GFN1-xTB (tight binding) predicts that orthorhombic InAl5P6 [No. 21] has a Debye temperature from elastic constants of 417.1 K.
SevenNet-0 (machine-learned potential) predicts that monoclinic GaAl4B3Sb8 [No. 8] has a Debye temperature from elastic constants of 215.2 K.
N12 gives hexagonal KBaSb [No. 189] a Debye temperature from elastic constants of 164.8 K.
r2SCAN predicts that OsIn3 [P42/mnm] has a Debye temperature from elastic constants of 288.2 K.
LDA gives Sr2AsCl [R-3m] a Debye temperature from elastic constants of 253.9 K.
r2SCAN gives monoclinic Sc6GeTe3Se2 [No. 12] (same cell size and shape as Y6GeTe3Se2) a Debye temperature from elastic constants of 268.2 K.
PBEsol predicts that Ba6Mn2N6O [R-3] has a Debye temperature from elastic constants of 282.4 K.
HSE06 gives trigonal Al2B2P3As [No. 156] a Debye temperature from elastic constants of 617.0 K.